| formula | space group | functional | result |
|---|---|---|---|
| Hf6 Pt1 Se2 | P-62m, hexagonal | r²SCAN+SOC | average DOS within approximately ±0.2 eV of the Fermi level 0.452 states/eV per atom |
| Al3 As2 Ga3 P4 | Pm, monoclinic | HSE | theoretical largest energy gap near the Fermi level 2.127 eV; theoretical highest occupied to lowest unoccupied eigenvalue gap 2.127 eV |